DFT results

rMS-RPBEl gives Sn6Se5Te in P-3m1 (remark: doubtful: it includes the strain energy of another functional's geometry) a formation energy per atom of -0.32 eV per atom.